First-principles data

compound & space group & case & functional & remark & result \\
\hline
cubic diamond (C) & - & nearest-neighbor S_C–O_C pair, charge +1, spin 1/2, about Cs symmetry, nucleus: C with 4 C at 1.53 to 1.55 Å, 2.33 Å from the atom with the most spin, mean of 2 alike & HSE & - & ¹³C Fermi contact term a 44.1 MHz; axial component b of the carbon-13 hyperfine tensor (A∥ = a + 2b) 4.72 MHz; spin density integrated over the atom's Voronoi cell 0.041 electrons; spin-up minus spin-down s occupation in the atom's PAW sphere 0.006 electrons; p-orbital spin population in the atom's PAW sphere 0.022 electrons \\
4H-SiC & No. 186 & nearest-neighbor Ti_Si–Cl_C pair, 4H polytype, charge 0, spin 1/2, on the quasi-cubic site of C and the quasi-cubic site of Si, about Cs symmetry, nucleus: C with 4 Si at 1.87 to 1.89 Å, 4.05 Å from the atom with the most spin, mean of 2 alike & PBEsol on HSE06 geometries & the ground state is unsure & ¹³C Fermi contact term a 21.1 MHz; axial component b of the carbon-13 hyperfine tensor (A∥ = a + 2b) 1.03 MHz; spin density integrated over the atom's Voronoi cell 0.012 electrons \\